At the rev-vdW-DF2 level, Ca3W2O3N4 (space group Cmc21) shows a formation energy of -1.8 eV/atom.
According to r2SCAN, MgV2B6 (space group P6/mmm) has a formation energy of -0.6 eV/atom.
In experiments on SnO2 (tetragonal, P42/mnm), the formation enthalpy is -577.6 kJ/mol (298.15 K). At the r2SCAN+rVV10 level, tetragonal SnO₂ (space group P4₂/mcm, No. 132) shows a formation energy of -1.2 eV/atom.
At the HSE06 level, tetragonal CuAg₂SbSe₄ (space group I-42m, No. 121) shows a formation energy of -0.2 eV/atom.
According to r2SCAN, cubic Tl₂SbTe (space group Fm-3m, No. 225) has a formation energy of 0.1 eV/atom.
According to r2SCAN+rVV10, PtTe5 (space group P-3m1) has a formation energy of -0.2 eV/atom.
At the HSE06 level, rhombohedral RhBO₃ (space group R-3c, No. 167) shows a formation energy of -1.7 eV/atom.
At the r2SCAN+rVV10 level, cubic FeWGe (space group F-43m, No. 216) shows a formation energy of 0.0 eV/atom.